Calculated properties

1. intermetallic Co₃Ag₃Sn₂ [R3̄m]: DFT (LDA) electronic DOS in a window of about ±0.2 eV centered on the Fermi energy 1.261 states/eV per atom, spin polarization near the Fermi level -65.38 %, maximum spin magnetic moment on a single atom 1.371 μB
2. lithium beryllium germanide LiBe₂Ge₂ [P4/nmm]: PET-OMAD-S (machine-learned potential) compression modulus 71 GPa
3. layered perovskite MoO₄Sr₂: SevenNet-0 (machine-learned potential) (remark: without LO-TO splitting) top zone-centre optical mode 557 cm^-1
4. CsInCl4 [P42/nmc], -0.75% biaxial strain in the (001) plane: HSE06@PBE computed lowest direct band-gap energy E_dir 5.229 eV